We ran LDA on a 2D form of S1 Se1 Zr1 in #160 (2-layer) (remark: doubtful) and found that its ionization energy is 6.3 eV. When the (110) surface of LiF in Fm-3m (7.2 Å film) is calculated with PBE+D3(BJ), the ionization energy is 7.1 eV. When LiF (Fm-3m) is measured, the ionisation energy is 12.3 eV (approximate; called work function, vacuum level to valence band top). We ran PBEsol on a sheet of alpha-PtO2 in P-3m1 (1 layer) and found that its ionization energy is 7.2 eV. We ran PBE on a (11-20) slab of Ga3Al2As5 (gallium aluminum arsenide) in #160 (film 6.1 angstroms in thickness) and found that its ionization energy is 5.2 eV.